Crystal; Space group; Functional; Result
SrPd3Si2; Imma, orthorhombic; DFT-r2SCAN; "wavelength (dip in reflectance) 650 nm; reflectance (dip in reflectance) 38 %"
NbCo4Ga3; R-3m, rhombohedral; DFT-r2SCAN; "magnetisation 0.31 T; spin polarisation at Fermi level 8 %"